Computed values

Within optPBE-vdW, a neutral Al vacancy defect (v_Al) (site 1 of 3) in Al₆PAs₅ (space group C2) (calculated in a cell of 48 atoms) (remark: doubtful: the moment doesn't fit the electron count, so bands are partly filled on this k-mesh) is found to have a calculated widest band gap in the vicinity of the Fermi level of 1.228 eV and a calculated energy separation between the highest filled and lowest empty states of 0.000 eV.
A neutral Fe vacancy defect (v_Fe) (site 4 of 5) in Fe₇Co (space group Pmmm) (32-atom supercell, Co-rich conditions) was studied in vdW-DF2 (remark: doubtful: it includes the strain energy of another functional's geometry), where its E_form equals 1.60 eV.
Within BEEF-vdW, the (100) surface of YRhBi2 (space group P4/nmm) (4.5 Å film) is found to have a density of electronic states g(E) within roughly 0.2 eV on either side of the Fermi level of 0.343 states/eV per atom.
Within GGA-PBEsol, a neutral Ta vacancy (next to 13 Ta and 1 Ti) in Ti2Ta5 (space group I4/mmm) (35-atom cell, Ta-rich) is found to have an E_form of 2.74 eV.
Within r²SCAN, LiFeHf₂O₆ (space group R3) is found to have an elastic stiffness coefficient c44 of 56.71 GPa, a highest spin moment of any atom of 4.069 μB, a Poisson's ratio from the Hill-averaged bulk and shear moduli of 0.299, a longitudinal wave velocity of the polycrystalline aggregate of 5.593 km s⁻¹, a shear sound speed (polycrystalline) of 2.995 km s⁻¹ and an elastic Debye temperature θ_D of 443.1 K.
Within r²SCAN, a (110) film of La4Sc (about 8 Å thick ({100} on the underlying cubic axes)) is found to have a density of electronic states g(E) within roughly 0.2 eV on either side of the Fermi level of 1.667 states/eV per atom.
Within SevenNet-l3i5 (machine-learned potential), a neutral Ni vacancy defect (v_Ni) (site 2 of 5) in NbCrNi₁₄ (space group P4/mmm) (32-atom supercell, elemental reference states) is found to have an E_form of 1.09 eV.
Within GGA-PBEsol, the (001) surface of RuO2 (space group C2/m) (10.8 Å film) is found to have a work function φ of 5.45 eV. Experiment gives RuO2 (P42/mnm) a work function of 4.9 eV.